Relaxed structures from a DFT study of an adlayer of CH3O on Ir(100)

They can include metastable forms and reference structures, such as a clean host or a free molecule. Learned potentials proposed many of the starting structures, and made any amorphous part.

A slab (C13H39Ir80O13), relaxed in rev-vdW-DF2 with the first 48 atoms held:
145
Lattice="10.9144 0 0 0 10.9144 0 0 0 25" pbc="T T F"
Ir 0 0 6
Ir 2.729 0 6
Ir 5.457 0 6
Ir 8.186 0 6
Ir 0 2.729 6
Ir 2.729 2.729 6
Ir 5.457 2.729 6
Ir 8.186 2.729 6
Ir 0 5.457 6
Ir 2.729 5.457 6
Ir 5.457 5.457 6
Ir 8.186 5.457 6
Ir 0 8.186 6
Ir 2.729 8.186 6
Ir 5.457 8.186 6
Ir 8.186 8.186 6
Ir 1.364 1.364 7.929
Ir 4.093 1.364 7.929
Ir 6.822 1.364 7.929
Ir 9.55 1.364 7.929
Ir 1.364 4.093 7.929
Ir 4.093 4.093 7.929
Ir 6.822 4.093 7.929
Ir 9.55 4.093 7.929
Ir 1.364 6.822 7.929
Ir 4.093 6.822 7.929
Ir 6.822 6.822 7.929
Ir 9.55 6.822 7.929
Ir 1.364 9.55 7.929
Ir 4.093 9.55 7.929
Ir 6.822 9.55 7.929
Ir 9.55 9.55 7.929
Ir 0 0 9.859
Ir 2.729 0 9.859
Ir 5.457 0 9.859
Ir 8.186 0 9.859
Ir 0 2.729 9.859
Ir 2.729 2.729 9.859
Ir 5.457 2.729 9.859
Ir 8.186 2.729 9.859
Ir 0 5.457 9.859
Ir 2.729 5.457 9.859
Ir 5.457 5.457 9.859
Ir 8.186 5.457 9.859
Ir 0 8.186 9.859
Ir 2.729 8.186 9.859
Ir 5.457 8.186 9.859
Ir 8.186 8.186 9.859
Ir 1.37 1.325 11.85
Ir 4.083 1.393 11.808
Ir 6.822 1.352 11.811
Ir 9.562 1.407 11.809
Ir 1.372 4.052 11.825
Ir 4.082 4.118 11.817
Ir 6.829 4.077 11.831
Ir 9.559 4.119 11.838
Ir 4.078 6.83 11.808
Ir 6.839 6.795 11.806
Ir 9.54 6.803 11.807
Ir 1.36 6.859 11.803
Ir 4.086 9.537 11.796
Ir 9.553 9.547 11.793
Ir 6.843 9.554 11.792
Ir 1.373 9.552 11.861
Ir 5.425 5.476 13.645
Ir 5.415 8.182 13.611
Ir 5.538 10.887 13.642
Ir 5.465 2.719 13.717
Ir 8.18 2.729 13.733
Ir 2.765 2.759 13.73
Ir 10.91 2.77 13.736
Ir 2.745 5.466 13.671
Ir 8.179 5.468 13.715
Ir 10.901 5.485 13.665
Ir 0.061 8.174 13.657
Ir 2.736 8.16 13.739
Ir 8.184 8.188 13.723
Ir 2.826 10.894 13.721
Ir 8.084 10.903 13.652
Ir 10.826 10.897 13.687
O 1.331 0.186 15.132
O 6.699 8.009 15.235
O 9.34 10.884 15.239
O 4.119 2.4 15.319
O 9.562 2.499 15.32
O 6.829 2.927 15.33
O 1.398 3.001 15.319
O 1.32 5.807 15.303
O 9.69 8.341 15.254
O 4.295 10.667 15.259
O 5.578 5.409 15.563
O 8.26 5.695 15.66
O 3.17 8.329 15.726
H 6.674 0.928 15.824
H 6.711 9.948 15.944
H 0.803 9.329 16.016
H 9.872 4.403 16.087
H 3.679 5.944 16.067
C 6.84 1.902 16.308
H 10.083 6.58 16.287
C 6.636 8.914 16.312
C 1.244 10.291 16.282
C 9.53 3.416 16.4
H 3.354 4.011 16.354
C 4.713 6.086 16.407
H 4.901 7.162 16.405
C 1.413 2.269 16.536
C 4.129 3.251 16.455
H 5.096 3.748 16.534
C 9.843 7.628 16.463
H 2.249 1.577 16.57
C 1.222 5.323 16.636
C 9.228 10.832 16.641
H 0.485 1.71 16.652
H 8.507 3.524 16.748
H 0.618 4.433 16.705
H 2.241 10.148 16.67
C 4.333 10.864 16.654
H 7.804 1.884 16.818
H 1.478 7.731 16.777
H 5.678 8.779 16.831
C 7.67 5.599 16.918
C 2.545 7.919 16.902
H 8.172 10.804 16.928
H 5.345 0.207 16.982
H 3.671 0.759 16.976
H 2.216 5.105 17.046
H 8.919 7.686 17.05
H 7.454 8.71 17.018
H 9.706 9.936 17.048
H 0.642 10.793 17.049
H 9.679 0.813 17.1
H 6.064 2.105 17.056
H 7.038 4.708 17.051
H 10.641 8.112 17.051
H 10.132 3.02 17.233
H 7.057 6.482 17.157
H 4.049 9.933 17.162
H 0.772 6.091 17.281
H 2.99 7.015 17.339
H 3.933 2.648 17.359
H 1.514 2.977 17.376
H 4.83 5.688 17.438
H 8.492 5.552 17.666
H 2.659 8.697 17.688

A slab (C13H39Ir80O13), relaxed in rev-vdW-DF2 with the first 48 atoms held:
145
Lattice="10.9144 0 0 0 10.9144 0 0 0 25" pbc="T T F"
Ir 0 0 6
Ir 2.729 0 6
Ir 5.457 0 6
Ir 8.186 0 6
Ir 0 2.729 6
Ir 2.729 2.729 6
Ir 5.457 2.729 6
Ir 8.186 2.729 6
Ir 0 5.457 6
Ir 2.729 5.457 6
Ir 5.457 5.457 6
Ir 8.186 5.457 6
Ir 0 8.186 6
Ir 2.729 8.186 6
Ir 5.457 8.186 6
Ir 8.186 8.186 6
Ir 1.364 1.364 7.929
Ir 4.093 1.364 7.929
Ir 6.822 1.364 7.929
Ir 9.55 1.364 7.929
Ir 1.364 4.093 7.929
Ir 4.093 4.093 7.929
Ir 6.822 4.093 7.929
Ir 9.55 4.093 7.929
Ir 1.364 6.822 7.929
Ir 4.093 6.822 7.929
Ir 6.822 6.822 7.929
Ir 9.55 6.822 7.929
Ir 1.364 9.55 7.929
Ir 4.093 9.55 7.929
Ir 6.822 9.55 7.929
Ir 9.55 9.55 7.929
Ir 0 0 9.859
Ir 2.729 0 9.859
Ir 5.457 0 9.859
Ir 8.186 0 9.859
Ir 0 2.729 9.859
Ir 2.729 2.729 9.859
Ir 5.457 2.729 9.859
Ir 8.186 2.729 9.859
Ir 0 5.457 9.859
Ir 2.729 5.457 9.859
Ir 5.457 5.457 9.859
Ir 8.186 5.457 9.859
Ir 0 8.186 9.859
Ir 2.729 8.186 9.859
Ir 5.457 8.186 9.859
Ir 8.186 8.186 9.859
Ir 6.816 1.348 11.818
Ir 4.085 1.383 11.818
Ir 9.558 1.404 11.814
Ir 1.373 4.047 11.816
Ir 4.088 4.119 11.812
Ir 6.831 4.078 11.826
Ir 9.556 4.119 11.831
Ir 4.072 6.835 11.817
Ir 6.835 6.803 11.806
Ir 9.54 6.804 11.801
Ir 1.352 6.852 11.785
Ir 4.068 9.531 11.821
Ir 1.359 9.552 11.844
Ir 6.836 9.558 11.8
Ir 9.546 9.557 11.794
Ir 1.373 1.321 11.854
Ir 5.439 5.476 13.636
Ir 10.875 5.492 13.65
Ir 0.039 8.176 13.623
Ir 5.396 8.187 13.644
Ir 2.758 2.75 13.72
Ir 5.476 2.718 13.716
Ir 8.188 2.734 13.73
Ir 10.908 2.76 13.723
Ir 2.776 5.465 13.65
Ir 8.177 5.476 13.711
Ir 2.752 8.158 13.739
Ir 8.186 8.193 13.715
Ir 2.838 10.899 13.748
Ir 5.497 10.896 13.67
Ir 8.068 10.91 13.664
Ir 10.846 10.892 13.702
O 1.349 0.236 15.158
O 1.353 5.534 15.176
O 6.73 8.038 15.227
O 9.349 10.889 15.232
O 4.119 2.458 15.307
O 9.578 2.51 15.317
O 1.393 3.024 15.295
O 6.845 2.968 15.326
O 9.741 8.36 15.267
O 4.334 10.455 15.412
O 5.61 5.42 15.553
O 8.301 5.765 15.653
O 2.348 7.957 15.726
H 6.742 0.98 15.863
H 6.804 9.977 15.921
H 10.018 4.404 16.037
H 3.761 6.181 15.998
H 3.439 4.191 16.176
H 10.128 6.566 16.242
H 0.955 9.389 16.155
C 6.866 1.968 16.329
C 6.793 8.947 16.302
C 4.119 3.37 16.398
C 9.572 3.463 16.367
C 4.787 6.16 16.383
H 5.142 7.189 16.449
C 10.016 7.632 16.444
C 1.285 10.406 16.358
C 1.409 2.361 16.547
H 5.121 3.776 16.534
H 2.257 1.683 16.636
C 1.343 5.521 16.594
C 9.256 10.876 16.636
C 4.458 0.082 16.718
H 0.492 1.79 16.683
H 8.545 3.666 16.653
H 4.078 1.097 16.791
H 2.282 10.395 16.783
H 7.817 1.998 16.866
C 7.721 5.673 16.917
H 0.03 8.033 16.881
H 3.956 8.63 16.862
H 7.704 8.75 16.88
H 8.206 10.882 16.942
H 5.506 0.082 17.038
H 6.062 2.159 17.049
H 0.53 4.891 16.967
H 2.285 5.115 16.977
H 1.222 6.529 16.986
C 2.978 8.149 16.954
H 5.922 8.806 16.96
H 9.729 0.859 17.064
H 7.079 4.788 17.058
H 9.724 9.977 17.054
H 0.63 10.907 17.076
H 10.101 3.051 17.24
H 7.121 6.562 17.164
H 9.201 7.769 17.171
H 3.791 2.852 17.315
H 1.476 3.124 17.34
H 4.802 5.721 17.405
H 3.923 10.363 17.44
H 3.111 7.2 17.502
H 2.345 8.764 17.624
H 8.549 5.617 17.658

A slab (C13H39Ir80O13), relaxed in rev-vdW-DF2 with the first 48 atoms held:
145
Lattice="10.9144 0 0 0 10.9144 0 0 0 25" pbc="T T F"
Ir 0 0 6
Ir 2.729 0 6
Ir 5.457 0 6
Ir 8.186 0 6
Ir 0 2.729 6
Ir 2.729 2.729 6
Ir 5.457 2.729 6
Ir 8.186 2.729 6
Ir 0 5.457 6
Ir 2.729 5.457 6
Ir 5.457 5.457 6
Ir 8.186 5.457 6
Ir 0 8.186 6
Ir 2.729 8.186 6
Ir 5.457 8.186 6
Ir 8.186 8.186 6
Ir 1.364 1.364 7.929
Ir 4.093 1.364 7.929
Ir 6.822 1.364 7.929
Ir 9.55 1.364 7.929
Ir 1.364 4.093 7.929
Ir 4.093 4.093 7.929
Ir 6.822 4.093 7.929
Ir 9.55 4.093 7.929
Ir 1.364 6.822 7.929
Ir 4.093 6.822 7.929
Ir 6.822 6.822 7.929
Ir 9.55 6.822 7.929
Ir 1.364 9.55 7.929
Ir 4.093 9.55 7.929
Ir 6.822 9.55 7.929
Ir 9.55 9.55 7.929
Ir 0 0 9.859
Ir 2.729 0 9.859
Ir 5.457 0 9.859
Ir 8.186 0 9.859
Ir 0 2.729 9.859
Ir 2.729 2.729 9.859
Ir 5.457 2.729 9.859
Ir 8.186 2.729 9.859
Ir 0 5.457 9.859
Ir 2.729 5.457 9.859
Ir 5.457 5.457 9.859
Ir 8.186 5.457 9.859
Ir 0 8.186 9.859
Ir 2.729 8.186 9.859
Ir 5.457 8.186 9.859
Ir 8.186 8.186 9.859
Ir 1.367 1.329 11.782
Ir 4.08 1.35 11.831
Ir 6.831 1.376 11.811
Ir 9.527 1.383 11.813
Ir 1.367 4.096 11.772
Ir 4.087 4.104 11.838
Ir 6.815 4.08 11.807
Ir 9.542 4.116 11.841
Ir 1.371 6.789 11.82
Ir 4.089 6.839 11.824
Ir 6.835 6.804 11.841
Ir 9.553 6.842 11.836
Ir 6.839 9.537 11.82
Ir 9.54 9.54 11.806
Ir 1.36 9.574 11.799
Ir 4.08 9.566 11.832
Ir 0.047 0.01 13.622
Ir 2.74 2.704 13.636
Ir 10.882 2.708 13.611
Ir 5.44 8.2 13.647
Ir 5.402 0.015 13.674
Ir 5.413 2.708 13.65
Ir 8.223 2.725 13.69
Ir 5.484 5.45 13.747
Ir 0 5.46 13.722
Ir 2.736 5.457 13.73
Ir 2.776 8.189 13.662
Ir 8.179 8.204 13.713
Ir 10.876 8.221 13.651
Ir 8.2 0.011 13.75
Ir 8.181 5.46 13.759
Ir 2.757 10.913 13.77
O 1.302 2.899 15.158
O 1.339 8.256 15.181
O 6.731 10.755 15.249
O 9.768 0.237 15.283
O 4.103 5.139 15.287
O 9.575 5.155 15.307
O 1.37 5.716 15.316
O 6.825 5.744 15.349
O 5.438 2.736 15.591
O 8.014 2.766 15.622
O 5.597 8.161 15.572
O 8.336 8.494 15.648
O 2.407 10.663 15.806
H 3.711 1.697 15.972
H 10.032 7.053 15.995
H 1.08 1.103 16.126
H 4.741 9.945 16.067
H 3.671 8.563 16.163
H 10.124 9.316 16.186
C 9.581 6.125 16.349
C 4.704 8.887 16.34
C 1.162 2.161 16.36
C 4.323 2.505 16.393
H 3.214 6.593 16.441
C 10.071 10.376 16.431
C 6.755 0.462 16.531
H 6.59 1.535 16.454
H 3.704 3.408 16.466
H 6.076 4.202 16.542
C 4.091 5.951 16.458
H 4.98 6.577 16.482
C 1.372 5.022 16.557
C 6.795 5.021 16.586
H 8.564 6.342 16.638
C 1.287 8.19 16.596
H 9.469 1.737 16.662
C 8.881 2.656 16.706
H 0.472 4.419 16.665
H 2.242 4.374 16.654
H 9.562 3.519 16.765
H 7.77 4.592 16.792
H 0.116 10.731 16.829
H 0.286 2.522 16.903
H 0.477 7.537 16.928
C 7.768 8.349 16.916
H 7.73 0.272 16.987
H 2.041 2.338 16.99
H 7.114 7.477 17.015
H 2.225 7.79 16.995
H 1.14 9.181 17.018
C 2.879 10.776 17.12
H 3.876 0.304 17.241
H 10.104 5.72 17.227
H 7.178 9.225 17.206
H 9.303 10.523 17.206
H 5.982 10.906 17.157
H 4.057 5.292 17.343
H 4.673 2.233 17.41
H 6.542 5.732 17.389
H 1.402 5.77 17.368
H 4.963 8.757 17.413
H 8.265 2.639 17.63
H 8.601 8.255 17.646
H 2.915 9.792 17.619
H 2.184 0.477 17.728

A slab (C13H39Ir80O13), relaxed in rev-vdW-DF2 with the first 48 atoms held:
145
Lattice="10.9144 0 0 0 10.9144 0 0 0 25" pbc="T T F"
Ir 0 0 6
Ir 2.729 0 6
Ir 5.457 0 6
Ir 8.186 0 6
Ir 0 2.729 6
Ir 2.729 2.729 6
Ir 5.457 2.729 6
Ir 8.186 2.729 6
Ir 0 5.457 6
Ir 2.729 5.457 6
Ir 5.457 5.457 6
Ir 8.186 5.457 6
Ir 0 8.186 6
Ir 2.729 8.186 6
Ir 5.457 8.186 6
Ir 8.186 8.186 6
Ir 1.364 1.364 7.929
Ir 4.093 1.364 7.929
Ir 6.822 1.364 7.929
Ir 9.55 1.364 7.929
Ir 1.364 4.093 7.929
Ir 4.093 4.093 7.929
Ir 6.822 4.093 7.929
Ir 9.55 4.093 7.929
Ir 1.364 6.822 7.929
Ir 4.093 6.822 7.929
Ir 6.822 6.822 7.929
Ir 9.55 6.822 7.929
Ir 1.364 9.55 7.929
Ir 4.093 9.55 7.929
Ir 6.822 9.55 7.929
Ir 9.55 9.55 7.929
Ir 0 0 9.859
Ir 2.729 0 9.859
Ir 5.457 0 9.859
Ir 8.186 0 9.859
Ir 0 2.729 9.859
Ir 2.729 2.729 9.859
Ir 5.457 2.729 9.859
Ir 8.186 2.729 9.859
Ir 0 5.457 9.859
Ir 2.729 5.457 9.859
Ir 5.457 5.457 9.859
Ir 8.186 5.457 9.859
Ir 0 8.186 9.859
Ir 2.729 8.186 9.859
Ir 5.457 8.186 9.859
Ir 8.186 8.186 9.859
Ir 1.367 1.367 11.773
Ir 4.087 1.376 11.838
Ir 6.815 1.351 11.808
Ir 9.542 1.388 11.841
Ir 1.371 4.06 11.82
Ir 4.089 4.11 11.824
Ir 6.835 4.075 11.841
Ir 9.553 4.113 11.836
Ir 1.36 6.845 11.799
Ir 4.08 6.837 11.832
Ir 6.839 6.809 11.82
Ir 9.54 6.812 11.806
Ir 1.367 9.515 11.782
Ir 4.08 9.536 11.831
Ir 6.831 9.562 11.811
Ir 9.527 9.569 11.813
Ir 5.44 5.472 13.648
Ir 0.047 8.195 13.622
Ir 2.74 10.89 13.636
Ir 10.882 10.894 13.611
Ir -0.001 2.732 13.723
Ir 2.736 2.728 13.73
Ir 5.485 2.721 13.747
Ir 2.776 5.46 13.662
Ir 8.179 5.475 13.712
Ir 10.876 5.492 13.651
Ir 5.403 8.201 13.674
Ir 8.2 8.197 13.75
Ir 5.413 10.894 13.65
Ir 8.223 10.911 13.691
Ir 8.181 2.732 13.76
Ir 2.757 8.184 13.77
O 1.302 0.169 15.158
O 1.339 5.529 15.181
O 6.732 8.025 15.248
O 4.104 2.41 15.286
O 9.575 2.426 15.309
O 1.371 2.987 15.317
O 6.826 3.017 15.349
O 9.769 8.424 15.283
O 5.437 0.007 15.592
O 8.016 0.034 15.622
O 5.599 5.434 15.573
O 8.337 5.763 15.647
O 2.405 7.932 15.806
H 10.024 4.328 15.994
H 3.708 9.885 15.97
H 4.738 7.217 16.066
H 1.08 9.287 16.124
H 3.672 5.833 16.163
H 10.126 6.587 16.183
C 4.704 6.159 16.34
C 9.581 3.396 16.351
H 3.214 3.863 16.439
C 10.07 7.647 16.43
C 1.161 10.345 16.359
C 4.322 10.689 16.394
H 3.707 0.679 16.473
H 6.074 1.474 16.539
C 4.093 3.222 16.456
H 4.981 3.849 16.479
C 6.756 8.646 16.531
H 6.589 9.718 16.455
C 1.375 2.292 16.558
C 6.795 2.291 16.585
H 8.566 3.607 16.649
C 1.286 5.459 16.595
H 2.245 1.643 16.651
H 0.475 1.69 16.667
H 9.467 9.923 16.669
C 8.88 10.842 16.709
H 9.561 0.791 16.767
H 7.77 1.861 16.79
H 0.114 8.002 16.831
H 0.479 4.802 16.925
C 7.769 5.618 16.914
H 0.285 10.706 16.9
H 7.116 4.745 17.013
H 2.225 5.062 16.995
H 1.135 6.449 17.02
H 7.732 8.459 16.985
H 2.039 10.523 16.99
C 2.876 8.046 17.12
H 10.114 2.995 17.225
H 7.179 6.494 17.205
H 9.301 7.791 17.204
H 5.984 8.173 17.157
H 3.872 8.491 17.241
H 4.06 2.564 17.341
H 1.409 3.038 17.369
H 6.543 3.001 17.39
H 4.963 6.03 17.413
H 4.673 10.41 17.409
H 8.602 5.524 17.644
H 2.914 7.063 17.619
H 8.262 10.827 17.631
H 2.18 8.66 17.727

A slab (C14H42Ir80O14), relaxed in rev-vdW-DF2 with the first 48 atoms held:
150
Lattice="10.9144 0 0 0 10.9144 0 0 0 25" pbc="T T F"
Ir 0 0 6
Ir 2.729 0 6
Ir 5.457 0 6
Ir 8.186 0 6
Ir 0 2.729 6
Ir 2.729 2.729 6
Ir 5.457 2.729 6
Ir 8.186 2.729 6
Ir 0 5.457 6
Ir 2.729 5.457 6
Ir 5.457 5.457 6
Ir 8.186 5.457 6
Ir 0 8.186 6
Ir 2.729 8.186 6
Ir 5.457 8.186 6
Ir 8.186 8.186 6
Ir 1.364 1.364 7.929
Ir 4.093 1.364 7.929
Ir 6.822 1.364 7.929
Ir 9.55 1.364 7.929
Ir 1.364 4.093 7.929
Ir 4.093 4.093 7.929
Ir 6.822 4.093 7.929
Ir 9.55 4.093 7.929
Ir 1.364 6.822 7.929
Ir 4.093 6.822 7.929
Ir 6.822 6.822 7.929
Ir 9.55 6.822 7.929
Ir 1.364 9.55 7.929
Ir 4.093 9.55 7.929
Ir 6.822 9.55 7.929
Ir 9.55 9.55 7.929
Ir 0 0 9.859
Ir 2.729 0 9.859
Ir 5.457 0 9.859
Ir 8.186 0 9.859
Ir 0 2.729 9.859
Ir 2.729 2.729 9.859
Ir 5.457 2.729 9.859
Ir 8.186 2.729 9.859
Ir 0 5.457 9.859
Ir 2.729 5.457 9.859
Ir 5.457 5.457 9.859
Ir 8.186 5.457 9.859
Ir 0 8.186 9.859
Ir 2.729 8.186 9.859
Ir 5.457 8.186 9.859
Ir 8.186 8.186 9.859
Ir 1.328 1.339 11.789
Ir 6.829 1.346 11.822
Ir 4.115 1.379 11.792
Ir 9.529 1.356 11.834
Ir 1.367 4.049 11.794
Ir 4.101 4.142 11.804
Ir 6.832 4.097 11.842
Ir 9.56 4.117 11.811
Ir 1.342 6.827 11.774
Ir 4.073 6.832 11.835
Ir 6.826 6.804 11.833
Ir 1.354 9.542 11.793
Ir 4.131 9.553 11.804
Ir 6.821 9.566 11.838
Ir 9.529 9.561 11.841
Ir 9.55 6.815 11.854
Ir 2.78 2.716 13.63
Ir 2.722 10.912 13.555
Ir 5.357 0.019 13.738
Ir 8.193 0.013 13.718
Ir 5.463 2.74 13.711
Ir 8.198 2.738 13.743
Ir 10.895 2.716 13.692
Ir 2.743 5.437 13.657
Ir 10.897 5.44 13.669
Ir 5.41 5.492 13.704
Ir 8.183 5.473 13.724
Ir 0.031 8.125 13.722
Ir 2.688 8.189 13.669
Ir 5.487 8.233 13.736
Ir 0.063 10.884 13.702
Ir 8.173 8.194 13.757
O 4.072 2.435 15.25
O 1.442 2.848 15.169
O 6.824 3.133 15.236
O 4.046 7.904 15.184
O 9.619 2.491 15.327
O 1.357 5.48 15.327
O 9.596 8.4 15.271
O 1.416 8.505 15.303
O 6.844 7.975 15.38
O 8.061 0.026 15.646
O 10.756 10.831 15.641
O 5.415 0.184 15.745
H 2.06 0.97 15.733
O 8.258 5.285 15.665
O 5.575 5.542 15.651
H 3.351 4.225 15.966
H 10.17 4.367 16.013
H 10.153 6.567 16.077
H 3.244 9.584 16.068
C 1.55 1.851 16.155
C 4.028 8.843 16.243
H 4.972 9.342 16.236
H 6.572 1.375 16.275
C 4.025 3.419 16.261
C 9.602 7.476 16.341
H 0.55 1.572 16.446
C 9.871 3.393 16.396
H 5.015 3.837 16.367
H 2.459 7.117 16.402
C 6.882 2.399 16.451
H 3.783 6.091 16.544
C 1.624 7.793 16.512
H 6.557 9.748 16.461
H 8.589 7.194 16.553
C 6.926 8.732 16.588
H 3.556 0.484 16.69
C 1.347 5.07 16.693
C 4.852 5.997 16.747
H 1.565 10.317 16.714
H 7.898 2.399 16.82
H 1.39 3.997 16.827
H 0.751 7.234 16.794
C 0.472 10.384 16.794
C 8.588 0.151 16.926
C 4.632 0.456 16.882
H 7.959 8.806 16.911
H 9.269 1.003 17.033
H 2.104 2.232 17.024
H 10.644 2.965 17.044
H 8.988 3.524 17.018
C 7.737 5.41 16.951
H 7.168 6.328 17.121
H 5.221 6.965 17.096
H 0.085 9.41 17.102
H 6.253 2.897 17.202
H 3.698 2.971 17.213
H 7.087 4.574 17.23
H 0.433 5.434 17.189
H 2.199 5.506 17.232
H 10.013 7.967 17.239
H 3.876 8.338 17.205
H 9.121 10.162 17.248
H 4.919 1.409 17.339
H 1.842 8.504 17.321
H 6.373 8.197 17.376
H 0.242 0.166 17.629
H 7.738 0.289 17.628
H 4.983 5.292 17.595
H 8.592 5.416 17.664
H 4.829 10.596 17.654

A slab (C14H42Ir80O14), relaxed in rev-vdW-DF2 with the first 48 atoms held:
150
Lattice="10.9144 0 0 0 10.9144 0 0 0 25" pbc="T T F"
Ir 0 0 6
Ir 2.729 0 6
Ir 5.457 0 6
Ir 8.186 0 6
Ir 0 2.729 6
Ir 2.729 2.729 6
Ir 5.457 2.729 6
Ir 8.186 2.729 6
Ir 0 5.457 6
Ir 2.729 5.457 6
Ir 5.457 5.457 6
Ir 8.186 5.457 6
Ir 0 8.186 6
Ir 2.729 8.186 6
Ir 5.457 8.186 6
Ir 8.186 8.186 6
Ir 1.364 1.364 7.929
Ir 4.093 1.364 7.929
Ir 6.822 1.364 7.929
Ir 9.55 1.364 7.929
Ir 1.364 4.093 7.929
Ir 4.093 4.093 7.929
Ir 6.822 4.093 7.929
Ir 9.55 4.093 7.929
Ir 1.364 6.822 7.929
Ir 4.093 6.822 7.929
Ir 6.822 6.822 7.929
Ir 9.55 6.822 7.929
Ir 1.364 9.55 7.929
Ir 4.093 9.55 7.929
Ir 6.822 9.55 7.929
Ir 9.55 9.55 7.929
Ir 0 0 9.859
Ir 2.729 0 9.859
Ir 5.457 0 9.859
Ir 8.186 0 9.859
Ir 0 2.729 9.859
Ir 2.729 2.729 9.859
Ir 5.457 2.729 9.859
Ir 8.186 2.729 9.859
Ir 0 5.457 9.859
Ir 2.729 5.457 9.859
Ir 5.457 5.457 9.859
Ir 8.186 5.457 9.859
Ir 0 8.186 9.859
Ir 2.729 8.186 9.859
Ir 5.457 8.186 9.859
Ir 8.186 8.186 9.859
Ir 1.362 1.319 11.83
Ir 6.819 1.349 11.801
Ir 4.082 1.388 11.805
Ir 9.557 1.388 11.806
Ir 1.362 4.054 11.791
Ir 4.099 4.128 11.818
Ir 6.832 4.099 11.822
Ir 9.552 4.115 11.817
Ir 1.349 6.839 11.785
Ir 4.086 6.812 11.82
Ir 6.835 6.803 11.82
Ir 9.557 6.819 11.827
Ir 6.817 9.549 11.831
Ir 9.561 9.542 11.809
Ir 4.086 9.554 11.795
Ir 1.372 9.552 11.873
Ir 5.534 0.02 13.678
Ir 8.092 0.015 13.664
Ir 0.002 2.74 13.695
Ir 2.742 2.742 13.666
Ir 5.489 2.742 13.687
Ir 8.182 2.729 13.72
Ir 2.751 5.442 13.651
Ir 10.874 5.443 13.652
Ir 5.429 5.483 13.702
Ir 8.185 5.456 13.708
Ir 10.908 8.123 13.732
Ir 2.796 8.173 13.679
Ir 5.458 8.232 13.715
Ir 8.167 8.181 13.718
Ir 2.801 10.909 13.74
Ir 10.808 10.913 13.711
O 1.252 0.114 15.224
O 4.093 2.565 15.224
O 1.466 8.396 15.21
O 9.59 2.482 15.274
O 1.454 2.918 15.263
O 6.829 3 15.311
O 1.278 5.51 15.261
O 4.104 7.791 15.276
O 6.821 8.088 15.329
O 9.568 8.323 15.322
O 9.308 10.843 15.316
O 4.293 0.006 15.367
O 5.67 5.554 15.644
O 8.353 5.642 15.657
H 6.636 1.037 15.929
H 3.508 4.404 15.926
H 9.928 4.375 16.041
H 6.445 10.028 15.964
C 4.094 3.535 16.244
C 6.788 2.042 16.346
C 6.991 9.127 16.274
H 3.244 9.319 16.307
H 8.038 9.383 16.313
H 2.349 1.453 16.43
C 9.617 3.381 16.36
H 5.12 3.841 16.403
H 2.364 6.99 16.419
C 1.546 7.697 16.433
C 4.026 8.589 16.44
H 0.298 9.641 16.416
C 1.582 2.216 16.479
C 1.028 10.438 16.488
C 1.179 5.094 16.615
H 9.929 6.681 16.561
H 0.62 7.194 16.587
C 9.545 7.702 16.59
H 4.958 9.094 16.617
C 9.195 0.17 16.702
C 4.362 0.368 16.734
H 0.62 1.779 16.722
H 0.806 4.101 16.706
H 3.959 6.104 16.709
H 8.622 3.458 16.778
C 5.048 6.003 16.796
H 4.32 1.437 16.902
H 7.721 2.068 16.909
C 7.819 5.454 16.926
H 1.963 10.066 16.9
H 8.146 0.274 16.988
H 9.72 1.08 17.008
H 5.987 2.296 17.049
H 7.155 4.584 17.011
H 8.524 7.644 16.96
H 2.16 5.162 17.108
H 5.47 6.965 17.113
H 0.661 0.257 17.213
H 10.269 2.987 17.154
H 3.679 3.115 17.174
H 0.478 5.719 17.189
H 5.296 10.909 17.186
H 1.84 2.908 17.295
H 7.266 6.337 17.272
H 3.804 7.97 17.32
H 10.118 8.322 17.303
H 1.682 8.385 17.278
H 6.669 8.777 17.273
H 9.597 10.24 17.279
H 3.541 10.825 17.304
H 5.251 5.293 17.627
H 8.663 5.319 17.641
